Task: estimate the detailed balance with unit sticking on rev-vdW-DF2 result for HMe-amd adsorbed on Si-terminated IrSi(011) (axes b < a < c) (HMe-amd: N,N'-dimethylacetamidine) (remark: this method missed its lab check on binding energies).
Answer: log10 of the desorption rate constant in s⁻¹ (200 °C) -4.8, log10 of the desorption rate constant in s⁻¹ (300 °C) -0.8 and log10 of the desorption rate constant in s⁻¹ (400 °C) 1.9

Task: estimate the transition-state theory on optB88-vdW//r2SCAN+rVV10 result for H2O adsorbed on a full inhibitor layer of trimethoxy(propyl)silane (bound by Si(nPr)(OMe)3 + H* → SiC5H13O2* + CH4O; 2.8 per nm²) on amorphous SiO₂ surface with an OH density of 4.1 nm⁻² (1.45 nm² surface unit cell, gas-phase pressure of 10 Pa) (remark: r2SCAN+rVV10 missed its lab check on layers' densities and losses; one patch of a glass that a learned potential made; the slab has a lower form).
Answer: log10 of the equilibrium fractional coverage by the intact molecule, ignoring reactions (250 °C) -8.0

Task: estimate the r2SCAN+rVV10 result for a perovskite cell of 8 CaTiO₃ units with co-substitution of 2 Ca by La and 2 Ti by Sc (a single unstressed quasi-random cell) (remark: not checked against measurements; the perovskite cell's tilts and polarity may come from its cation order).
Answer: energy relative to 0.75 perovskite CaTiO3 + 0.25 perovskite LaScO3 70.5 meV per formula unit

Q: What does r2SCAN-D4//rev-vdW-DF2 give for solid C16H48SSi8 (SMILES C[Si](C)(C)[Si]1([Si](C)(C)C)S[Si]([Si](C)(C)C)([Si](C)(C)C)[Si](C)(C)[Si]1(C)C) (molecular solid, P2/c, 2 f.u. per primitive cell) (remark: the same calculation in rev-vdW-DF2 missed its lab check on differences between like compounds)?
A: The static sublimation energy (no vibrations) is 117.7 kJ/mol, the sublimation enthalpy at 298 K (estimated as the static energy minus 2RT) is 112.7 kJ/mol and the D4 dispersion part of the static sublimation energy is 91.2 kJ/mol.

Q: What does B2GP-PLYP-D3(BJ)//ωB97X-D3(BJ) give for the electron-impact fragmentation of TiFCl₂ gas into the cation TiFCl⁺ and the atomic anion Cl⁻ (remark: not checked against measurements)?
A: The thermochemical threshold energy at 0 K is 9.13 eV.

Q: What does PBEsol on HSE06 geometries give for a vacancy of In in zinc-blende InP [F-43m] (charge 0, spin 1/2, about Cs symmetry, nucleus: In with 4 P at 2.56 to 2.57 Å, 4.36 Å from the atom with the most spin, mean of 2 alike) (remark: a lower, rearranged state exists; the state is in doubt)?
A: The net spin on the atom (in its Voronoi cell) is 0.021 electrons.

Task: estimate the r2SCAN+rVV10 result for one Ag atom on free-standing pristine graphene, at 4% biaxial tension (remark: this method missed its lab check).
Answer: binding energy (at its deepest site, against the free atom, positive if bound) 0.31 eV, energy relative to the free atom (at the transition state for passing through) 9.49 eV, energy relative to bulk Ag (at its deepest site) 2.86 eV and energy relative to bulk Ag (at the transition state for passing through) 12.66 eV

Task: estimate the r2SCAN on r2SCAN+rVV10 geometries result for a Ti atom (in Cl3Ti; bonded to 3 Cl, and to 2 O of the surface) of the adsorbed product of the step TiCl4 → TiCl3* + Cl* on O(2×1)/Mo(110) with threefold-hollow adsorption at θ_O = 0.5 (at a coverage of 0.89/nm²) (remark: the product may have lower forms).
Answer: Bader charge of Ti (ground state) 1.95 e, Bader charge of Ti (with the core hole, counting its charge) 1.59 e and adsorbate's gain of Bader electrons with the core hole (which overstates the charge transfer) 1.24

Q: What does LAK on r2SCAN geometries give for an O atom (bonded to 2 In and 1 Ga; 2.96 Å from the defect) at an O vacancy holding one H (charge +1; as H on metal; the missing O was bonded to 2 In and 1 Ga; nearest metals Ga at 1.8 Å, In at 2.6 Å, In at 2.6 Å, Ga at 2.9 Å and In at 3.6 Å) in amorphous In-Ga-O with In:Ga = 3:1 (remark: such values missed their lab check; a learned potential made the glass)?
A: The quadrupole coupling C_Q of ¹⁷O is 3.47 MHz.

Q: What does PBEsol on r2SCAN+rVV10 geometries give for rutile-structured TiO₂ with 2 aluminum substituted for titanium and 1 missing oxygen atom per 8 formula units (lowest arrangement found, (100) film at 0% biaxial strain, space group Cm, the ideal rutile cell's axes) (remark: not checked against measurements)?
A: The mean Born effective charge of O along a is -2.54 e, the mean Born effective charge of O along b is -2.54 e and the mean Born effective charge of O along c is -3.02 e.

Q: What does r2SCAN+rVV10 on rescaled rev-vdW-DF2 geometries give for substitutional O at the Ti site 1.3 Å below the Al-terminated Al₃Ti(110) surface (O moves off-site on relaxation) (remark: the same calculation in rev-vdW-DF2 missed its lab check on pure metals; metastable, as the impurity lies lower away from the site)?
A: The substitution energy (O taken from gaseous H2O minus H2, Ti returned to solid Ti) is 0.95 eV and the segregation energy (from the like site 4.0 Å deep, negative if this site is favored) is -0.56 eV.

Q: What does r2SCAN-D4//ωB97X-D3(BJ) give for the gas-phase electron-impact dissociative ionization MoO₂H + e⁻ → H⁺ + MoO₂ + 2e⁻ (remark: not checked against measurements)?
A: The thermochemical threshold energy at 0 K is 16.62 eV.

Q: What does RPBE//rev-vdW-DF2 give for CO* → C* + O* on Al/Ni-terminated NiAl(110) (remark: not checked against measurements)?
A: The reaction energy (each species adsorbed separately) is 0.26 eV.

Task: estimate the PBEsol on rescaled r2SCAN geometries result for a free-standing 0.8 nm thick (100) film of Al [Fm-3m] (4 atomic layers, 300 K, current along [001]) (remark: not checked against measurements).
Answer: ballistic conductance per width 16.4 G₀/nm, ballistic conductance per cross-sectional area 1.58 ×10¹⁵ S/m², ratio to the bulk's ballistic conductance per area 1.02 and ratio to the bulk's conductivity (at the same constant relaxation time) 0.970

Q: What does detailed balance with unit sticking on RPBE//rev-vdW-DF2 give for CH₂CCCCH₂ adsorbed on the Co/Si-terminated CoSi₂(110) surface (remark: the same calculation in rev-vdW-DF2 missed its lab check on binding energies)?
A: The log10 of the desorption rate constant in s⁻¹ (200 °C) is 0.5, the log10 of the desorption rate constant in s⁻¹ (300 °C) is 3.9 and the log10 of the desorption rate constant in s⁻¹ (400 °C) is 6.2.

Q: What does r2SCAN+SOC + Boltzmann transport with a constant mean free path give for CsCl-type YIn (r2SCAN lattice parameters and atomic positions) (remark: not checked against measurements)?
A: The transverse orbital magnetoresistance Δρ/ρ (averaged over three axes, with field times mean free path at 100 T nm) is 0.75 %, the transverse orbital magnetoresistance Δρ/ρ (averaged over three axes, with field times mean free path at 1000 T nm) is 49 %, the longitudinal orbital magnetoresistance Δρ/ρ (averaged over three axes, with field times mean free path at 100 T nm) is 0.14 % and the longitudinal orbital magnetoresistance Δρ/ρ (averaged over three axes, with field times mean free path at 1000 T nm) is 4.2 %.

Task: estimate the CCSD(T)//PBE0-D3(BJ) result for the gas-phase reaction Rh(allyl)(C2H4)2 + H2 → RhH(C2H4)2 + propene (remark: not checked against measurements; the saddle lies below the separated products; oxidative addition wasn't searched).
Answer: activation enthalpy at 298 K (one step, from separated reactants) 40.4 kJ/mol

Q: What does PBEsol give for a Cl interstitial defect (Clᵢ) in β-carborundum (defect charge of +1) (remark: from a small supercell, whose images affect the defect strongly)?
A: The on-site force constant of Cl (softest direction) is 5.8 eV/Å², the on-site force constant of Cl (intermediate direction) is 20.0 eV/Å² and the on-site force constant of Cl (stiffest direction) is 51.9 eV/Å².

Q: What does r2SCAN+rVV10 give for Er-doped anatase TiO₂ with 2 Er substituting for Ti and 1 oxygen vacancy per 12 formula units (stress-free P1 structure, lowest-energy arrangement identified) (remark: not checked against measurements)?
A: The mean bond length of Ti is 1.923 Å, the effective coordination number of Ti is 5.4, the mean bond length of Er is 2.186 Å and the effective coordination number of Er is 5.8.

Task: estimate the ωB97M-V//ωB97X-D3(BJ) result for gaseous GeH2(AsH3) (name: (arsine)dihydridogermanium).
Answer: change in the cation's energy on relaxing from the neutral's geometry -0.69 eV

Task: estimate the r2SCAN+rVV10 result for ZrO₂ in the monoclinic P21/c structure with 3.12% O-site vacancies, uncompensated (in its most stable orientation for a coherent match to the (001) plane of the polar polymorph under -2% biaxial strain, Zr₃₂O₆₂ supercell) (remark: not checked against measurements).
Answer: mean static permittivity (at fixed strain) 19.3, static permittivity normal to the film (at fixed strain, with its long axis along the film's normal and its twofold axis in the film's plane) 16.2, mean optical permittivity 5.51, lowest principal static permittivity (at fixed strain) 16.0, middle principal static permittivity (at fixed strain) 20.3 and highest principal static permittivity (at fixed strain) 21.4

Task: estimate the DD-PBE0 on HSE06 geometries result for Fe on Ti's site in anatase TiO2 [I41/amd] (charge +1, spin 3/2, about D2d symmetry, nucleus: Fe with 6 O at 1.85 to 1.86 Å, part of the defect and with the most spin) (remark: a lower, rearranged state exists).
Answer: net spin on the atom (in its Voronoi cell) 2.650 electrons

Q: What does RPBE ΔSCF on r2SCAN+rVV10 geometries give for a Zn atom (in C2H5Zn; bonded to C, and to 3 Ir of the surface) of reacted ZnEt2 (split into C2H5Zn (on Ir) and C2H5 (on Ir)) on p(2×2)-O/Ir(111) (0.25 ML, fcc hollow) (at a coverage of 0.98/nm²) (remark: its lab check passed, but had no case like this; its calibration, in a metal, may not carry over; other products may be lower)?
A: The core-level Zn 2p3/2 binding energy (from the Fermi level, calibrated to one measured line) is 1020.93 eV.

Q: What does PBEsol + transition-state theory with r2SCAN vibrations give for Re vacancy in Al6Re [Cmcm] (remark: the same calculation in r2SCAN missed its lab check on diffusion in compounds; a lower path may exist; may not be converged with the cell's size)?
A: The log10 of the defect's own diffusion coefficient in cm²/s at 300 °C (along a) is -36.6.

Task: estimate the PBE0-D3(BJ)//ωB97X-D3(BJ) result for gaseous ScO(OH) (name: hydroxooxoscandium) (remark: not checked against measurements).
Answer: vertical ionization energy 9.42 eV, adiabatic ionization energy 8.67 eV, vertical electron affinity 0.94 eV, adiabatic electron affinity 1.04 eV and anion vertical detachment energy 1.10 eV

Q: What does r2SCAN give for a Ga atom (bonded to 4 O; 2.50 Å from the defect) at interstitial H (charge +1; as a hydroxyl; nearest metals Zn at 2.5 Å, In at 2.5 Å, Ga at 2.5 Å, Zn at 2.6 Å and In at 2.7 Å) in amorphous InGaZnO_x (In/Ga/Zn molar ratio 1/3/2) (remark: not checked against measurements; a learned potential made the glass; without the cell's charged background, about 0.2 eV higher per unit of positive charge; with the core hole its sign may differ)?
A: The initial-state Ga 1s binding-energy shift (relative to its element's mean in the defect-free film) is 0.17 eV and the initial-state Ga 1s binding-energy shift (relative to the same atom without the defect) is -0.14 eV.

Task: estimate the harmonic transition-state theory on optB88-vdW//rev-vdW-DF2 result for the elementary step CHCC* + * → CCC* + H* on TaSi₂(101̄2) with Si termination (remark: the same calculation in rev-vdW-DF2 missed its lab check on barriers; the surface itself rearranges).
Answer: log10 of the forward rate constant in s⁻¹ (200 °C) 0.9, log10 of the forward rate constant in s⁻¹ (300 °C) 3.0, log10 of the forward rate constant in s⁻¹ (400 °C) 4.5 and log10 of the backward rate constant in s⁻¹ (300 °C, per site at unit coverages) 5.0

Task: estimate the r2SCAN+rVV10 result for Cl adsorbed on clean Cu(110), coverage 1.4 nm⁻² (0.72 nm² surface cell) (remark: from a provisional projection).
Answer: mean ICOHP of the intact back bonds to Cu before the modification (surface Cu bonded to 1 Cl of the added atoms) -0.93 eV and mean ICOHP of the intact back bonds to Cu after the modification (surface Cu bonded to 1 Cl of the added atoms) -0.84 eV

Q: What does PBEsol on r2SCAN geometries give for vacancy-mediated migration of W in tantalum(III) nitride [P6̄m2, #187] (Ta-site substitutional–vacancy pair, vacancy also on the Ta site) (remark: not checked against measurements)?
A: The solute-vacancy binding energy (positive if they attract) is 0.21 eV.

Q: What does r2SCAN+SOC + Boltzmann transport with a constant relaxation time give for LiSr2Ge3 [Pnnm] (r2SCAN structure, axes c < a < b) (remark: the same calculation in r2SCAN missed its lab check on Hall coefficients for a constant mean free path; so anisotropic that a polycrystal's value can lie far from the mean; numerically unsure, as it hardly conducts in one direction)?
A: The ordinary weak-field Hall coefficient at 295 K (negative if electron-like) (field along a) is 8.78 ×10⁻¹⁰ m³/C, the ordinary weak-field Hall coefficient at 295 K (negative if electron-like) (field along b) is 15.7 ×10⁻¹⁰ m³/C, the ordinary weak-field Hall coefficient at 295 K (negative if electron-like) (field along c) is 28.2 ×10⁻¹⁰ m³/C and the ordinary weak-field Hall coefficient at 295 K (negative if electron-like) (averaged over directions) is 17.6 ×10⁻¹⁰ m³/C.

Task: estimate the HSE06+rVV10 on r2SCAN+rVV10 geometries result for one Ga atom on free-standing monolayer 1T-PtS2 with one S vacancy in the upper face (remark: not checked against measurements; a lower state that displaces an atom of the sheet isn't counted).
Answer: barrier to pass through the sheet from its deepest site 1.85 eV

Q: What does scalar-relativistic Hartree-Fock give for a pair of neutral Ru and Re atoms in vacuum (lowest-energy spin-unrestricted solution found) (remark: unlike r2SCAN's)?
A: The net number of unpaired spins (0.8 Å apart) is 5, the net number of unpaired spins (0.9 Å apart) is 5, the net number of unpaired spins (1 Å apart) is 5, the net number of unpaired spins (1.1 Å apart) is 5, the net number of unpaired spins (1.2 Å apart) is 5 and the net number of unpaired spins (1.8 Å apart) is 1.